Computed values

At the r²SCAN level, an O atom (bonded to 1 In and 2 Ga; 3.47 Å from the defect) at an O vacancy (charge +2; the missing O was bonded to 1 In, 1 Ga and 1 Zn; nearest metals Zn at 2.1 Å, Ga at 2.7 Å, In at 2.9 Å, Zn at 3.4 Å and Ga at 3.5 Å) in amorphous 1:2:1 indium-gallium-zinc oxide (remark: not checked against measurements; a learned potential made the glass; includes a lasting rearrangement of the glass; without the cell's charged background, about 0.2 eV higher per unit of positive charge; with the core hole its sign may differ) shows an initial-state O 1s binding-energy shift (relative to its element's mean in the defect-free film) of 0.05 eV and an initial-state O 1s binding-energy shift (relative to the same atom without the defect) of 0.11 eV.